First-principles data

Task: estimate the HSE06 ΔSCF on r²SCAN+rVV10 geometries result for a Si atom (in Cl3Si; bonded to 3 Cl, and to O of the surface) of the adsorbed product of the step O-SiMe3* + SiCl4 → O-SiCl3* + SiMe3Cl (earlier: SiMe3(NMe2) binds at O-H and loses NMe2 as HNMe2) on α-cristobalite SiO$_2$(101) surface with 4.9 single silanol groups per nm² (coverage 0.61 × 10¹⁴ cm⁻²) (remark: not checked against measurements; the product may have lower forms).
Answer: Si 2p3/2 binding energy shift relative to Si bonded to 4 Cl in gas-phase SiCl$_4$ -0.62 eV

Task: estimate the RPBE ΔSCF on r²SCAN+rVV10 geometries result for a Si atom (in SiH; bonded to H, and to 2 Ru of the surface) of reacted SiH2I2 (split into SiH (on Ru), H (on Ru), I (on Ru) and I (on Al and Ru)) on clean RuAl(110) surface (coverage 1.00 × 10¹⁴ cm⁻²) (remark: not checked against measurements; other products may be lower).
Answer: Si 2p3/2 core-electron binding energy shift (ΔCEBE) from Si attached to 2 H and 2 I in an isolated SiH$_2$I$_2$ molecule after adding the work function of the surface without adsorbate -3.92 eV

Task: estimate the RPBE ΔSCF on r²SCAN+rVV10 geometries result for a Si atom (bonded to O and 3 C) of intact adsorbed SiMe3(OMe) on Mo(110)-(2×1) with 0.5 ML of O in threefold hollow sites (coverage 0.89 × 10¹⁴ cm⁻²) (remark: not checked against measurements; at best metastable, as a reacted form is lower; the hole is probably overscreened in this small cell).
Answer: core-level Si 2p3/2 binding-energy shift (relative to Si bonded to O and 3 C in gaseous SiMe3(OMe), after adding the adsorbate-free surface's work function) 0.03 eV

Task: estimate the r²SCAN ΔSCF on r²SCAN+rVV10 geometries result for a Si atom (bonded to 3 H and N; one of 2 alike) of intact adsorbed trisilylamine on bare C54-phase TiSi$_2$(001) (coverage 0.64 × 10¹⁴ cm⁻²) (remark: not checked against measurements; the thin slab distorts; the surface is metastable, as it has a lower form; at best metastable, as a reacted form is lower; a bond of the surface opens).
Answer: ΔBE(Si 2p3/2) vs. Si bonded to 3 H and N in SiH$_3$(NSi$_2$H$_6$)(g) (adsorbate-free surface work function added) -1.94 eV, initial-state part of the Si 2p3/2 shift (relative to Si bonded to 3 H and N in gaseous SiH3(NSi2H6), after adding the adsorbate-free surface's work function) 0.39 eV and final-state (screening) part of the Si 2p3/2 shift (relative to Si bonded to 3 H and N in gaseous SiH3(NSi2H6), after adding the adsorbate-free surface's work function) -2.33 eV

Q: What does RPBE ΔSCF on r²SCAN+rVV10 geometries give for a Si atom (bonded to 2 N and 2 C) of intact adsorbed SiMe2(NMe2)2 on Ru(0001)-(2×2) with 0.25 ML of O in hcp sites (coverage 0.99 × 10¹⁴ cm⁻²) (remark: not checked against measurements; the hole is probably overscreened in this small cell)?
A: The core-level Si 2p3/2 binding-energy shift (relative to Si bonded to 2 N and 2 C in gaseous SiMe2(NMe2)2, after adding the adsorbate-free surface's work function) is 0.24 eV.

Q: What does PBEsol ΔSCF on r²SCAN+rVV10 geometries give for a Si atom (in CH3Cl2Si; bonded to C and 2 Cl, and to Co of the surface) of reacted SiMeCl3 (split into CH3Cl2Si (on Co and Si) and Cl (on Co and Si)) on clean Si-Co-Si trilayer-terminated CoSi$_2$(111) (coverage 0.91 × 10¹⁴ cm⁻²) (remark: not checked against measurements; other products may be lower)?
A: The core-level Si 2p3/2 binding-energy shift (relative to Si bonded to C and 3 Cl in gaseous SiMeCl3, after adding the adsorbate-free surface's work function) is -2.76 eV.

Task: estimate the PBEsol ΔSCF on r²SCAN+rVV10 geometries result for a Si atom (in C4H13N2Si; bonded to H and 2 N, and to Si of the surface) of the adsorbed product of the step Si-H* + SiH(NMe2)3 → Si-SiH(NMe2)2* + HNMe2 on dimerized Si(100) (2×1) with a monolayer of H, one on each dimer atom (coverage 0.85 × 10¹⁴ cm⁻²) (remark: not checked against measurements; the product may have lower forms).
Answer: core-level Si 2p3/2 binding-energy shift (relative to Si bonded to H and 3 N in gaseous SiH(NMe2)3) -1.14 eV

Task: estimate the r²SCAN ΔSCF on r²SCAN+rVV10 geometries result for a Si atom (bonded to F and 3 C) of intact adsorbed SiMe3F on a-Al$_2$O$_3$ (7.2 OH/nm²) (coverage 0.90 × 10¹⁴ cm⁻²) (remark: not checked against measurements; one small patch, and a learned potential made the glass; the surface is metastable, as it has a lower form).
Answer: core-level Si 2p3/2 binding-energy shift (relative to Si bonded to F and 3 C in gaseous SiMe3F) 0.27 eV, initial-state part of the Si 2p3/2 shift (relative to Si bonded to F and 3 C in gaseous SiMe3F) 1.10 eV and final-state (screening) part of the Si 2p3/2 shift (relative to Si bonded to F and 3 C in gaseous SiMe3F) -0.83 eV

Task: estimate the PBEsol ΔSCF on r²SCAN+rVV10 geometries result for a Si atom (in SiH2; bonded to 2 H, and to N of the surface) of the adsorbed product of the step N-SiH3* + H → N-SiH2* + H2 (earlier: SiH3(NiPr2) binds at N-H and loses NiPr2 as HNiPr2) on β-Si3N4(0001) with 6.0 NH2 and 6.0 NH per nm² (coverage 0.67 per nm²) (remark: not checked against measurements; the product may have lower forms; less sure, as electrons probably drifted into a level that the hole pulls down).
Answer: Si 2p3/2 core-level shift with respect to gaseous SiH$_3$(NiPr$_2$) (its Si bound to 3 H and N) -1.76 eV

Task: estimate the HSE06 ΔSCF on r²SCAN+rVV10 geometries result for a Si atom (in C4H12NSi; bonded to 2 H and N, and to O of the surface) of reacted SiH2(NHtBu)2 (split into C4H12NSi (on Hf and O) and C4H10N (on Hf)) on clean monoclinic HfO$_2$(-111) surface (coverage 0.76 × 10¹⁴ cm⁻²) (remark: not checked against measurements; other products may be lower).
Answer: core-level Si 2p3/2 binding-energy shift (relative to Si bonded to 2 H and 2 N in gaseous SiH2(NHtBu)2) 0.91 eV

Q: What does r²SCAN ΔSCF on r²SCAN+rVV10 geometries give for a Si atom (bonded to 2 Cl, and to 3 Cu of the surface) of intact adsorbed SiCl2 on bare Cu(111) (coverage 1.14 per nm²) (remark: not checked against measurements; at best metastable, as a reacted form is lower)?
A: The ΔBE(Si 2p3/2) vs. Si bonded to 2 Cl in gas-phase SiCl$_2$, after adding the work function Φ of the adsorbate-free surface is -3.99 eV, the initial-state Si 2p3/2 CLS vs Si bonded to 2 Cl in SiCl$_2$(g), after adding Φ of the adsorbate-free surface is 0.11 eV and the screening contribution ΔE$_{scr}$ to the Si 2p3/2 XPS shift from Si with 2 Cl nearest neighbours in SiCl$_2$ vapour, after adding the surface's pre-adsorption work function is -4.10 eV.

Task: estimate the RPBE ΔSCF on r²SCAN+rVV10 geometries result for a Si atom (in Cl4Si2; bonded to 2 Cl and Si, and to Si of the surface) of reacted Si2Cl6 (split into Cl4Si2 (on Ni and Si) and 2 × Cl (on Si)) on clean NiSi(010) (Pnma setting, b the shortest axis) (coverage 0.89 × 10¹⁴ cm⁻²) (remark: not checked against measurements; the thin slab distorts; the surface is metastable, as it has a lower form; other products may be lower).
Answer: Si 2p3/2 XPS chemical shift vs. Si bonded to 3 Cl and Si in Si$_2$Cl$_6$ vapor with the adsorbate-free substrate's work function added -3.54 eV